Simulation summary

We ran HSE06 at r2SCAN's lattice on a complex of substitutional Sc on the Si site and a C-on-Si antisite defect (Sc_{Si}–C_{Si}) in 4H-silicon carbide (polytype 4H, total charge Q = 0, local symmetry Cs) and found that its bond length C-C (the shortest at the defect) is 1.412 Å.